## an O vacancy with added 2 H near the interface of SiO2 on Si(001) (model 3), 5.6 Å into the amorphous SiO2 from interface 1
r2SCAN results
remark: one site in one model; shallow levels aren't counted; includes a wider rearrangement of the stack
stable charge state throughout the Si band gap: 0.00 e

## (Si2O)≡Si• + Br near the interface of HfO₂/SiO₂ on Si(001), 0.5 Å deep in Si, interface 4, bottom Si(001)/SiO₂ interface
HISS results
remark: one site in one model; shallow levels aren't counted; a lower structure may be missing; its depth differs with its charge
stable charge state throughout the Si band gap: 0.00 e

## O interstitial close to the Si(001)/HfO₂ interface, 7.1 Å into the amorphous HfO2 from interface 2, the lower (001) face of Si against HfO2, bonded to 2 Hf + 1 O at charge 0, bonded to 3 Hf at charge -2
HISS results
remark: one site in one model; shallow levels aren't counted; includes a wider rearrangement of the stack; its depth differs with its charge
stable charge state throughout the Si band gap: -2 e